DFT results

DFT-r2SCAN run on antiperovskite InCo3N, neutral vacant nitrogen site (Va_{N}), N-rich finished: defect formation enthalpy ΔH_f = 1.18 eV
DFT-r2SCAN run on InPd2Th2 (space group No. 127), neutral vacant thorium site (Va_{Th}), Th-rich finished: defect formation enthalpy ΔH_f = 3.25 eV
DFT-r2SCAN run on HfCa4N4 (space group No. 2), neutral vacant nitrogen site (Va_{N}), N-rich finished: defect formation enthalpy ΔH_f = 2.98 eV
DFT-r2SCAN run on Cd3AuK (space group No. 63), neutral vacant cadmium site (Va_{Cd}), Cd-rich finished: defect formation enthalpy ΔH_f = 0.65 eV
DFT-r2SCAN run on Pd3Ca2Ge (space group No. 166), neutral vacant palladium site (Va_{Pd}), Pd-rich finished: defect formation enthalpy ΔH_f = 1.79 eV
DFT-r2SCAN run on Ru3Ca2O8 (space group No. 12), neutral vacant oxygen site (Va_{O}), O-rich finished: defect formation enthalpy ΔH_f = 3.30 eV
r2SCAN+rVV10 run on In2MgS4 (space group No. 91), neutral vacant indium site (Va_{In}), In-rich finished: defect formation enthalpy ΔH_f = 4.97 eV
r2SCAN+rVV10 run on SnHgCu2Te2Se2 (space group No. 5), neutral vacant selenium site (Va_{Se}), Se-rich finished: defect formation enthalpy ΔH_f = 1.72 eV
DFT-PBEsol run on Ni2La3Si2N3 (space group No. 139), neutral vacant nitrogen site (Va_{N}), N-rich finished: defect formation enthalpy ΔH_f = 2.25 eV
r2SCAN+rVV10 run on ZnAgTh2Si2 (space group No. 187), neutral vacant zinc site (Va_{Zn}), Zn-rich finished: defect formation enthalpy ΔH_f = 1.46 eV
DFT-r2SCAN run on L10 PtFe, neutral vacant iron site (Va_{Fe}), Fe-rich finished: defect formation enthalpy ΔH_f = 1.49 eV
DFT-r2SCAN run on ZnAu5Sc6 (space group No. 65), neutral vacant scandium site (Va_{Sc}), Sc-rich finished: defect formation enthalpy ΔH_f = 2.02 eV
DFT-r2SCAN run on Hf3ZnN (space group Cmcm), neutral N vacancy, N-rich finished: defect formation enthalpy ΔH_f = 4.81 eV
DFT-r2SCAN run on Hf4SiN3 (space group No. 194), neutral vacant nitrogen site (Va_{N}), N-rich finished: defect formation enthalpy ΔH_f = 3.13 eV
DFT-r2SCAN run on GaAl2N3 (space group Cm), neutral Al vacancy, Al-rich finished: defect formation enthalpy ΔH_f = 9.46 eV
DFT-r2SCAN run on HfZn2O4 (space group No. 91), neutral vacant oxygen site (Va_{O}), O-rich finished: defect formation enthalpy ΔH_f = 4.93 eV
DFT-r2SCAN run on Ir6Th2La2O19 (space group No. 5), neutral vacant oxygen site (Va_{O}), O-rich finished: defect formation enthalpy ΔH_f = 2.51 eV
DFT-r2SCAN run on Al5Rh6Hf (space group No. 65), neutral vacant hafnium site (Va_{Hf}), Hf-rich finished: defect formation enthalpy ΔH_f = 2.20 eV
DFT-r2SCAN run on LaRuSi2 (space group P21/m), neutral La vacancy, La-rich finished: defect formation enthalpy ΔH_f = 4.48 eV
DFT-r2SCAN run on InCaSrN (space group No. 63), neutral vacant nitrogen site (Va_{N}), N-rich finished: defect formation enthalpy ΔH_f = 1.42 eV
r2SCAN+rVV10 run on Ga4CdSb4Se (space group No. 160), neutral vacant selenium site (Va_{Se}), Se-rich finished: defect formation enthalpy ΔH_f = 2.93 eV
r2SCAN+U run on FeMnSiO4 (space group No. 62), neutral vacant oxygen site (Va_{O}), O-rich finished: defect formation enthalpy ΔH_f = 5.79 eV
r2SCAN+rVV10 run on ScGeTe4 (space group No. 36), neutral vacant tellurium site (Va_{Te}), Te-rich finished: defect formation enthalpy ΔH_f = 0.77 eV
r2SCAN+rVV10 run on Zn5Te4Se (space group No. 82), neutral vacant selenium site (Va_{Se}), Se-rich finished: defect formation enthalpy ΔH_f = 3.92 eV